Simulation summary

[one-shot HSE06 on r²SCAN+rVV10 orbitals and geometries] free-standing (-101) slab of monoclinic (P21/c) Hf0.5Zr0.5O2 with 8 cation layers, interleaved Hf and Zr planes, top and bottom surfaces each with 3 NH3 adsorbed per 35 Å² cell (remark: not checked against measurements; some molecules are loosely bound and turn easily; sensitive to the arrangement of H; the k-mesh can miss a band edge): bulk-referenced electron affinity (average of the two surfaces) = 0.15 eV
[r²SCAN+rVV10] (001)-cut slab of θ-Al2O3 (C2/m) with 6 cationic layers and vacuum on both sides, orientation referred to a 11.8 Å × 2.9 Å × 5.6 Å cell, 2×1 periodic cell, after adsorption of 2 NH3 per 34 Å² on each face (remark: not checked against measurements; sensitive to the arrangement of H; the k-mesh can miss a band edge): bulk-referenced electron affinity (average of the two surfaces) = 0.56 eV
[r²SCAN+rVV10] Pca2_1 ZrO2 (111) slab in vacuum (5 cation layers), polar axis along c, each face with 4 extra O in peroxide form per 46 Å² surface cell (remark: not checked against measurements; the k-mesh can miss a band edge): electron affinity from the bulk CBM at the positive polar surface = 2.97 eV, electron affinity from the bulk CBM at the negative polar surface = 4.19 eV
[one-shot HSE06 on r²SCAN+rVV10 orbitals and geometries] I41/amd TiO2 (anatase) as a freestanding (112) slab 6 cation layers thick, 1 O replaced by 2 Cl apiece on each surface per 29 Å² cell (remark: not checked against measurements; one-shot gaps come out too wide in this compound; the k-mesh can miss a band edge): bulk-referenced electron affinity (average of the two surfaces) = 5.45 eV
[HSE06 on r²SCAN+rVV10 geometries] a free-standing (100) film of 6 cation layers cut from polar orthorhombic (Pca21) HfO2, polar axis c, with 3 H2O taken up on each face per 25 Å² cell (remark: not checked against measurements; some molecules are loosely bound and turn easily; sensitive to the arrangement of H; the k-mesh can miss a band edge): EA (bulk band edge, higher-vacuum-level surface) = 1.05 eV, EA (bulk band edge, lower-vacuum-level surface) = 1.02 eV
[one-shot HSE06 on r²SCAN+rVV10 orbitals and geometries] cubic MgO (100) slab model (rock salt, Fm-3m, 8 cation layers, no substrate), 2×2 cell, with 2 × (O replaced by 2 F) on each face per 35 Å² cell (remark: not checked against measurements; the k-mesh can miss a band edge): bulk-referenced electron affinity (average of the two surfaces) = 0.69 eV
[one-shot HSE06 on r²SCAN+rVV10 orbitals and geometries] unsupported 6-cation-layer slab model of the (11-20) surface of α-Ga2O3 (corundum, R-3c), Miller indices referred to a 5.0 × 5.0 × 13.4 Å cell, 2 H2O adsorbed per 39 Å² surface cell on each side (remark: not checked against measurements; sensitive to the arrangement of H; the k-mesh can miss a band edge): bulk-referenced electron affinity (average of the two surfaces) = 2.80 eV
[one-shot HSE06 on r²SCAN+rVV10 orbitals and geometries] a free-standing (100) film of 9 cation layers cut from rock salt (Fm-3m) GaN, bare (remark: not checked against measurements; the k-mesh can miss a band edge): bulk-referenced electron affinity (average of the two surfaces) = 3.55 eV
[one-shot HSE06 on r²SCAN+rVV10 orbitals and geometries] a free-standing (101) film of 5 cation layers cut from rutile (P42/mnm) SnO2, bare (remark: not checked against measurements; a one-shot gap may be too wide; the k-mesh can miss a band edge): electron affinity E_vac − E_C (avg. of both sides) = 6.04 eV, calculated band gap (counting any surface states) = 2.34 eV
[r²SCAN+rVV10] free-standing (100)-cut slab of CaF₂-type CeO2 (Fm-3m) containing 6 cation planes, clean slab (remark: not checked against measurements; the k-mesh can miss a band edge): bulk-referenced electron affinity (average of the two surfaces) = 5.38 eV